At the DFT (r2SCAN) level, a Zn atom (bonded to 5 O; 2.40 Å from the defect) at interstitial H (charge +1; as a hydroxyl; nearest metals Zn at 2.2 Å, Zn at 2.4 Å, Zn at 2.7 Å, In at 2.7 Å and In at 2.9 Å) in amorphous InGaZnO4 (remark: such values missed their lab check; a learned potential made the glass) shows a ⁶⁷Zn NMR quadrupolar coupling parameter C_Q of 20.6 MHz and a quadrupole asymmetry parameter η of 0.46.